Calculated properties

Sulfur at the chlorine position in Pb2NbO2(SeO3)2Cl in No. 4 was studied in r²SCAN with HSE06 band edges (remark: further charges may be stable), where its relaxation energy for electron capture in charge state 0 equals 0.75 eV, its avg. phonon energy (e⁻ capture at q = 0) equals 32 meV, its lower limit of the Huang-Rhys parameter for electron capture at q = 0 equals 23.1, its classical electron capture barrier for charge state 0 equals 0.60 eV, its emission peak energy for radiative electron capture in charge state 0 equals 1.34 eV and its 300 K emission peak width (FWHM) for capture of a CBM electron by the 0 charge state equals 0.49 eV.

A barium self-interstitial in orthorhombic perovskite BaTiO3 was studied in r²SCAN with HSE06 band edges (remark: By its imaginary polar vibration the perfect crystal would distort at 0 K, and these numbers are for the undistorted form), where its structural relaxation energy after a defect of charge +1 captures a hole equals 0.63 eV, its lower-bound estimate of the Huang–Rhys parameter S for hole trapping in charge state +1 equals 10.6 and its classical barrier ΔEb for non-radiative hole capture in the +1 charge state equals 3.26 eV.